Simulation summary

[r2SCAN meta-GGA] V5MoRu4 in P4/mmm: B_0 = 264 GPa
[MACE-MPA-0 (machine-learned potential)] K2LiCrH6 in P-3m1: B_0 = 15 GPa
[DFT (PBEsol)] ScV2B6 in P63/mmc: B_0 = 261 GPa
[r²SCAN+D3(BJ)] LaHBrI in P-3m1: B_0 = 23 GPa
[PET-OMat-S (machine-learned potential)] NiWSb2 in P63/mmc: B_0 = 122 GPa
[r2SCAN meta-GGA] Mg2SnTe3 in P-3m1: B_0 = 48 GPa
[EAM (force field)] Ta2W5 in R-3m: B_0 = 269 GPa
[HSE06 hybrid DFT] ZrW2 in P63/mmc: B_0 = 229 GPa